Calculated properties

Within rev-vdW-DF2//r2SCAN+rVV10, a neutral As atom on Si's site in clean 2×1 two-atomic-layer Ge film on Si(001) (surface cell area 2.36 nm²) (remark: r2SCAN+rVV10 missed its lab check; the reference has a trapped carrier, so it depends on that one's depth) is found to have an E_seg(9→3), inter-row site, negative = favourable of -0.23 eV, a ΔE(9→3) under a dimer row, negative when favorable of -0.46 eV, an E_seg, 9th → 4th layer, between dimer rows (negative if favorable) of -0.18 eV, an E_seg, 9th → 4th layer, under a dimer row (negative if favorable) of -0.32 eV and a ΔE_seg (L9 → L6), <0 favourable of -0.14 eV.
A neutral Ga atom on Si's site in clean 2×1 two-atomic-layer Ge film on Si(001) (surface cell area 2.36 nm²) was studied in HSE06-D3(BJ)//r2SCAN+rVV10 (remark: r2SCAN+rVV10 missed its lab check; its electronic state is in doubt), where its E_seg(9→3), inter-row site, negative = favourable equals -0.50 eV, its E_seg, 9th → 4th layer, between dimer rows (negative if favorable) equals -0.31 eV, its E_seg, 9th → 4th layer, under a dimer row (negative if favorable) equals -0.17 eV and its ΔE_seg (L9 → L6), <0 favourable equals -0.08 eV.